Calculated properties

ωB97M-V//ωB97X-D3(BJ) predicts that the gas-phase dissociative ionization e⁻ + TiCl3(OH) → TiCl3⁺ + OH + 2 e⁻ (remark: not checked against measurements) has a thermochemical threshold energy at 0 K of 13.36 eV.
B2GP-PLYP-D3(BJ)//ωB97X-D3(BJ) gives the gas-phase dissociative ionization e⁻ + EtPO3H2 → PO(OH)2 + C2H5⁺ + 2 e⁻ (parent molecule: ethylphosphonic acid) (remark: not checked against measurements) a thermochemical threshold energy at 0 K of 11.88 eV.
PBE0-D3(BJ)//ωB97X-D3(BJ) gives the gas-phase dissociative ionization e⁻ + HfCl3(Me-amd) → HfCl3⁺ + Me-amd + 2 e⁻ (Me-amd: N,N'-dimethylacetamidinato) (remark: not checked against measurements) a thermochemical threshold energy at 0 K of 12.80 eV.
ωB97M-V//ωB97X-D3(BJ) gives the gas-phase dissociative electron attachment e⁻ + SeCl(NHMe) → Se(NHMe)⁻ + Cl (remark: not checked against measurements) a thermochemical threshold energy at 0 K of 1.23 eV.
CCSD(T)//ωB97X-D3(BJ) predicts that the gas-phase electron-impact dissociative ionization CH3Cl + e⁻ → H⁺ + CH2Cl + 2e⁻ has a thermochemical threshold energy at 0 K of 17.81 eV.
PBE0-D3(BJ)//ωB97X-D3(BJ) gives the gas-phase DI channel e⁻ + SnH2(PH3) → 2e⁻ + SnH(PH3)⁺ + H (remark: not checked against measurements) a thermochemical threshold energy at 0 K of 9.02 eV.
PBE0-D3(BJ)//ωB97X-D3(BJ) predicts that the gas-phase dissociative electron attachment e⁻ + Te(NH2)(NEtMe) → Te(NH2)⁻ + NEtMe (remark: not checked against measurements) has a thermochemical threshold energy at 0 K of 0.23 eV.
r2SCAN-D4//ωB97X-D3(BJ) gives the gas-phase dissociative ionization e⁻ + Ru(allyl)I(CO) → RuI(CO)⁺ + allyl + 2 e⁻ (remark: not checked against measurements) a thermochemical threshold energy at 0 K of 11.36 eV.